Q: What does rev-vdW-DF2 give for the chlorine atom adsorbed on the (111) surface of iridium (chlorine coverage of 1.7 nm⁻², most stable position)?
A: The lowest of the three vibrational frequencies of Cl (host atoms fixed) is 126 cm⁻¹, the Cl vib. freq. (fixed host, 2nd highest of 3 modes) is 131 cm⁻¹ and the Cl vib. freq. (fixed host, max. of 3 modes) is 228 cm⁻¹.

Q: What does r²SCAN+rVV10//rev-vdW-DF2 give for CH<sub>3</sub>CH<sub>2</sub>CH<sub>2</sub>CH adspecies on the Al termination of CuAl<sub>2</sub>(001) (theta phase) (remark: the same calculation in rev-vdW-DF2 missed its lab check)?
A: The ΔE<sub>f</sub> [CH<sub>4</sub>(g)/H<sub>2</sub>(g) reference] is 2.31 eV.

Task: estimate the optB88-vdW//r²SCAN+rVV10 result for the reaction [CHO2]* + HfCp(NMe2)3 → NMe2* + [CHO2]Hf(C5H5)(NMe2)2* (HfCp(NMe2)3 = (cyclopentadienyl)tris(dimethylamido)hafnium) at a full inhibitor layer of HCOOH (bound by HCOOH → CHO2* + ½ H2; 7.4 per nm²) on W (110), bare (1.48 nm² surface unit cell) (remark: not checked against measurements; from a constrained structure, not a true saddle).
Answer: transition-state energy relative to the separated reactants 4.11 eV and transition-state energy relative to the adsorbed state 5.10 eV

Q: What does r²SCAN give for an H atom (neighbours Zn at 1.80 Å (which has 3 O); nearest O at 2.08 and 2.75 Å) with the most spin in its sphere at an O vacancy holding two H (charge +1; as two H on metals; the missing O was bonded to 1 In, 1 Ga and 2 Zn; nearest metals Ga at 1.7 Å, Zn at 1.9 Å, Zn at 2.3 Å, In at 2.8 Å and Zn at 3.5 Å) in amorphous In-Ga-Zn oxide (In:Ga:Zn = 1:3:2) (remark: a learned potential made the glass; this form is never the stable one in HSE06)?
A: The l = 0 component of the spin population in the atom's PAW augmentation sphere is 0.285 electrons.

Task: estimate the scalar-relativistic r²SCAN result for the Rb + Pb system (two neutral atoms in free space) (lowest-energy state found, μ > 0 for Pb(δ+) polarity).
Answer: dipole moment at R = 2.4 Å -5.07 D, dipole moment at R = 2.6 Å -6.59 D and dipole moment at R = 2.8 Å -7.65 D

Q: What does r²SCAN give for an In atom (bonded to 5 O; 3.45 Å from the defect) at an O vacancy holding one H (charge -1; as H on metal; the missing O was bonded to 4 In; nearest metals In at 1.8 Å, In at 2.0 Å, In at 2.6 Å, In at 2.8 Å and In at 3.4 Å) in a-InGaZnO (In:Ga:Zn = 4:1:1) (remark: such values missed their lab check, which had only other elements; a learned potential made the glass; it may ionize in a larger cell; metals trap two of the electrons, and in HSE06 such forms are almost never as stable as charge +1)?
A: The QCC C_Q for In-115 is 285 MHz and the asymmetry parameter η of the electric field gradient tensor is 0.87.

Task: estimate the r²SCAN result for an O atom (bonded to 1 Ga and 2 Zn; 2.73 Å from the defect) at interstitial H (charge +1; as a hydroxyl; nearest metals Zn at 2.3 Å, Zn at 2.4 Å, Zn at 2.4 Å, Zn at 2.6 Å and Zn at 2.7 Å) in a-InGaZnO (In:Ga:Zn = 1:1:4) (remark: such values missed their lab check; a learned potential made the glass; includes a lasting rearrangement of the glass).
Answer: electric quadrupole coupling constant C_Q of the O-17 nucleus 4.33 MHz and asymmetry parameter η of the electric field gradient tensor 0.75

Task: estimate the DFT-LDA result for w-ZnO:Be with Be at 8.33% of cation sites ((0001) film, biaxial strain ε = +1%, one quasi-random cation arrangement in a Zn<sub>44</sub>Be<sub>4</sub>O<sub>48</sub> cell) (remark: not checked against measurements).
Answer: ε<sub>11</sub>^S (static, ⊥ c) 9.25 and ε<sub>zz</sub> (static, z ∥ c) at constant strain 10.05

Q: What does rev-vdW-DF2//r²SCAN+rVV10 give for the reaction CH3* + H* → CH4(g) (recombinative desorption) at the two atoms of one dimer (Si-CH3 and Si-H) on Si(001)-(2×1):H surface, apart from the reacting sites (surface cell area 2.36 nm²) (remark: not checked against measurements)?
A: The reaction energy to the separated products is 1.78 eV, the ΔE<sub>r</sub> to the adsorbed product state, prior to desorption is 1.63 eV and the energy needed to release the adsorbed product into the gas phase is 0.16 eV.

Q: What does B2GP-PLYP-D3(BJ)//ωB97X-D3(BJ) give for the splitting of a free TeCl(NH<sub>2</sub>) molecule into neutral Te(NH<sub>2</sub>) and Cl fragments (remark: not checked against measurements)?
A: The bond strength (BDE, 0 K) is 2.70 eV.

Task: estimate the PBE0-D3(BJ)/SMD//B3LYP-D4 with no outer waters result for the aqueous conversion of [Ru(HO2)2(OH)2(H2O)2] (octahedral, triplet, ligand bound by 2 O, protonated at O ×2) to [Ru(HO2)2(OH)2(H2O)2] (octahedral, singlet, ligand bound by 2 O, protonated at O ×2) (ligand, in any protonation state: peroxide) (remark: not checked against measurements).
Answer: standard Gibbs energy change at 25 °C 10.1 kJ/mol

Task: estimate the r²SCAN + a Boltzmann size-effect model result for LuOs<sub>2</sub>Si<sub>2</sub> in I4/mmm ((101) single crystal, transport along [010], fully diffuse surface scattering (p = 0)) (remark: not checked against measurements; its bulk resistivity comes from a calculation that missed its lab check).
Answer: electrical resistivity as a 5 nm thin film at 295 K 38.3 μΩ-cm, electrical resistivity as a 10 nm thin film at 295 K 29.7 μΩ-cm and electrical resistivity as a 20 nm thin film at 295 K 25.3 μΩ-cm

Task: estimate the harmonic transition-state theory on optB88-vdW//rev-vdW-DF2 result for AlH<sub>3</sub>Cl(ads) → AlH<sub>2</sub>Cl(ads) + H(ads) on Al-terminated Al<sub>3</sub>Ta(110) (remark: the same calculation in rev-vdW-DF2 missed its lab check on barriers).
Answer: log10 k<sub>fwd</sub> (s⁻¹) at 200 °C 11.5, log10 k<sub>fwd</sub> (s⁻¹) at 300 °C 11.9, log10 k<sub>fwd</sub> (s⁻¹) at 400 °C 12.1 and log10 k<sub>b</sub> (s⁻¹ per site, unit coverages) at 300 °C 12.3

Task: estimate the r²SCAN result for the ruthenium vacancy defect at the (111)-oriented surface of CsCl-type RuSi terminated by silicon atoms (ideal bulk truncation, energetically most favorable termination) (remark: this method missed its lab check on pure metals' adatoms; this ideal face wouldn't be stable in equilibrium).
Answer: E<sub>m</sub> 2.59 eV and Q (E<sub>f</sub> + E<sub>m</sub>) for the stoichiometric crystal at 300 °C 3.08 eV

Q: What does HSE06-D3//r²SCAN+rVV10 give for Ta(NMe2)5 adsorbed on hydroxylated monoclinic HfO2(-111), with 2.3 terminal OH, 2.3 bridging OH and 2.3 H2O per nm² (associative (non-dissociative) adsorption at 0.76 nm⁻²) (remark: not checked against measurements)?
A: The adsorption energy (negative if bound) is -1.14 eV.

Task: estimate the PBEsol on HSE06 geometries result for silicon incorporated on the aluminum sublattice in corundum (aluminium oxide) (charge 0, spin 1/2, about C3 symmetry, nucleus: Al with 6 O at 1.92 Å, 2.81 Å from the atom with the most spin) (remark: this charge is never the stable one).
Answer: aluminum-27 nuclear quadrupole coupling eQV_zz/h 1.68 MHz and Voronoi spin population of the atom 0.001 electrons

Q: What does rev-vdW-DF2 give for cyclo[CH2CH2CH2CHCH] adsorbed on Rh(111) (remark: this method missed its lab check)?
A: The adsorption energy E<sub>ads</sub> (negative = bound) is -1.46 eV and the ΔE<sub>f</sub> [CH<sub>4</sub>(g)/H<sub>2</sub>(g) reference] is 3.35 eV.

Task: estimate the PBE0-D3(BJ)//ωB97X-D3(BJ) result for the gas-phase dissociative ionization e⁻ + Al(nBu)Cl2 → AlCl2 + nBu⁺ (rearranged) + 2 e⁻ (remark: not checked against measurements).
Answer: thermodynamic threshold energy at 0 K 10.33 eV

Q: What does DFT-LDA give for tetragonal (P42/nmc) HfO2 with Y on 6.25% of the cation sites, Gd on 6.25% of the cation sites and compensating vacancies on 3.12% of the O sites (stress-free, one quasi-random Hf28Y2Gd2O62 cell) (remark: not checked against measurements; the tetragonal cell is distorted, and is tetragonal only on average)?
A: The one third of the trace of the optical dielectric tensor is 5.06.

Q: What does DFT-LDA give for wz-AlN:Ca,Ta with 4.17% Ca and 2.08% Ta as percentages of all cation sites (σ = 0, monodomain, single SQS configuration, Al<sub>45</sub>Ca<sub>2</sub>TaN<sub>48</sub>) (remark: not checked against measurements)?
A: The stiffness coefficient C11 is 363 GPa, the stiffness coefficient C12 is 142 GPa, the stiffness coefficient C13 is 119 GPa, the stiffness coefficient C33 is 325 GPa and the stiffness coefficient C44 is 106 GPa.

Task: estimate the RPBE//r²SCAN+rVV10 result for the reaction HfCp(NMe2)3 → Hf(C5H5)(NMe2)2* + NMe2* (HfCp(NMe2)3 = (cyclopentadienyl)tris(dimethylamido)hafnium) on bare TiN(100) surface (1.16 nm² surface unit cell) (remark: r2SCAN+rVV10 missed its lab check on barriers; a higher saddle may lie on the way; crowded by its periodic images).
Answer: transition-state energy relative to the adsorbed state 1.02 eV and transition-state energy relative to the separated reactants 2.70 eV

Task: estimate the HSE06 on r²SCAN geometries result for an O atom (bonded to 1 In, 1 Ga and 1 Zn; 2.91 Å from the defect) at an O vacancy holding one H (charge -1; as H on metal; the missing O was bonded to 1 In and 2 Ga; nearest metals Ga at 1.9 Å, In at 2.0 Å, Ga at 2.7 Å, Zn at 3.1 Å and Zn at 3.3 Å) in a-InGaZnO (In:Ga:Zn = 2:1:1) (remark: such values missed their lab check; a learned potential made the glass; it may ionize in a larger cell; metals trap two of the electrons, and in HSE06 such forms are almost never as stable as charge +1).
Answer: electric quadrupole coupling constant C_Q of the O-17 nucleus 5.57 MHz

Task: estimate the r²SCAN result for the complex formed by magnesium incorporated on the gallium sublattice and fluorine incorporated on the nitrogen sublattice in wurtzite gallium(III) nitride in P6<sub>3</sub>mc (charge state +1) (remark: such values missed their lab check).
Answer: average change in nitrogen 1s binding energy from its perfect-crystal value for 3 atoms 2.5 Å from the defect center (initial-state approximation) -0.40 eV, average change in nitrogen 1s binding energy from its perfect-crystal value for 3 atoms 3.3 Å from the defect center (initial-state approximation) 0.63 eV, average change in nitrogen 1s binding energy from its perfect-crystal value for 2 atoms 3.8 Å from the defect center (initial-state approximation) 0.67 eV and average change in nitrogen 1s binding energy from its perfect-crystal value for 2 atoms 4.0 Å from the defect center (initial-state approximation) 0.67 eV

Q: What does r²SCAN give for Ru-doped Σ11 (113)[1-10] symmetric tilt grain boundary in fcc Cu (lowest-energy site, one solute atom per 0.85 nm²)?
A: The shortest Ru-Cu distance from the solute is 2.56 Å, the Bader charge of the Ru solute is -0.23 e, the Hirshfeld-partitioned magnetic moment of solute Ru is 0.00 μB and the Voronoi cell volume of the Ru solute is 12.5 Å^3.

Task: estimate the DFT-LDA result for cerium-doped ZrO<sub>2</sub> in the polar Pca2_1 phase, Ce on 6.25% of cation sites ((001) film, biaxial strain ε = -2%, one quasi-random cation arrangement in a Zr<sub>30</sub>Ce<sub>2</sub>O<sub>64</sub> cell) (remark: not checked against measurements).
Answer: one third of the trace of the static dielectric tensor at fixed strain 24.8, ε<sub>⊥</sub> (static, normal to the film plane, fixed strain) 27.6, one third of the trace of the optical dielectric tensor 5.66, static dielectric constant along the long a axis at fixed strain 21.0, clamped static relative permittivity along b 25.7 and κ along the polar axis c (static, fixed strain) 27.6

Q: What does ωB97M-V//ωB97X-D3(BJ) give for the gas-phase dissociative electron attachment e⁻ + GeCl3(OPh) → GeCl2(OPh)⁻ + Cl (remark: not checked against measurements)?
A: The thermodynamic threshold energy at 0 K is 0.02 eV.

Q: What does LAK on r²SCAN geometries give for a Zn atom (bonded to 4 O and 1 H; to 4 O without the defect; 1.99 Å from the defect) at interstitial H (charge -1; as H on metal; nearest metals In at 1.8 Å, Zn at 2.0 Å, Zn at 2.5 Å, Ga at 3.2 Å and Zn at 3.2 Å) in a-InGaZnO<sub>4</sub> obtained at a quenching rate of 270 K ps⁻¹ (remark: such values missed their lab check; a learned potential made the glass; usually not the lowest form at this charge; includes a lasting rearrangement of the glass)?
A: The nuclear quadrupole coupling constant C_Q of ⁶⁷Zn is 27.6 MHz.

Task: estimate the HSE06 ΔSCF on r²SCAN+rVV10 geometries result for a C atom (in C2H6Al; bonded to 3 H and Al; one of 2 alike) of the adsorbed product of the step O-H* + AlMe3 → O-AlMe2* + CH4 on amorphous Ta<sub>2</sub>O<sub>5</sub> with a surface OH density of 4.7 nm⁻² (surface coverage 0.79 nm⁻²) (remark: not checked against measurements; one small patch, and a learned potential made the glass; the surface is metastable, as it has a lower form; the product may have lower forms).
Answer: C 1s core-level shift with respect to C bound to 3 H and Al in gaseous TMA -2.03 eV

Task: estimate the transition-state theory on r²SCAN+rVV10 result for the reaction Ge-H* + BuSH → Ge-SBu* + H2 (BuSH = butanethiol) on H-capped germanium (100)-(2×1) surface, one H on each atom of the dimers (1.28 nm² slab cell, gas phase at 10 Pa) (remark: this method missed its lab check on sticking probabilities).
Answer: activation energy for reaction out of the adsorbed state from the Arrhenius equation at 250 °C 1.57 eV, log10 of the pre-exponential factor for the reaction from the adsorbed state in s⁻¹ at 250 °C 12.2, log10 k<sub>fwd</sub> (k<sub>fwd</sub> in s⁻¹, adsorbed reactant) at 250 °C -2.9, log10(k<sub>rev</sub>/s⁻¹) at 250 °C -8.2 and log10 of the reaction probability at 250 °C -16.8

Task: estimate the r²SCAN+rVV10 result for the reaction O-ZnEt* + H2O → O-Zn(OH)* + C2H6 (co-reactant's ligand exchange; following O-H* + ZnEt2 → O-ZnEt* + C2H6; the grafted Zn is bonded to one O and one OH of the surface) on hydroxylated wurtzite ZnO(0001), with 5.6 bridging OH per nm² (1.08 nm² cell) (remark: the polar slab has an unscreened field).
Answer: QTAIM (Bader) charge of the reacting Zn atom at the transition state 1.19 e, QTAIM (Bader) charge of the reacting C atom at the transition state -0.36 e, QTAIM (Bader) charge of the reacting O atom at the transition state -1.24 e and QTAIM (Bader) charge of the reacting H atom at the transition state 0.42 e

Task: estimate the scalar-relativistic r²SCAN result for the Ne + Pb system (two neutral atoms in free space) (lowest-energy state found, with respect to the isolated atoms) (remark: not checked against measurements; lacks spin-orbit coupling, which matters here).
Answer: two-body interaction energy at 0.9 Å separation 168.3 eV, two-body interaction energy at 1 Å separation 109.1 eV, two-body interaction energy at 1.1 Å separation 69.75 eV, two-body interaction energy at 1.2 Å separation 44.59 eV, two-body interaction energy at 1.3 Å separation 28.63 eV and two-body interaction energy at 1.4 Å separation 18.51 eV

Q: What does r²SCAN+rVV10//rev-vdW-DF2 give for the splitting of surface-bound CH<sub>2</sub> into surface-bound CH and one hydrogen adatom on the nickel/silicon-terminated (010) face of NiSi (b the shortest axis, c the longest) (remark: the same calculation in rev-vdW-DF2 missed its lab check)?
A: The E<sub>a</sub> from the adsorbed reactant is 0.87 eV.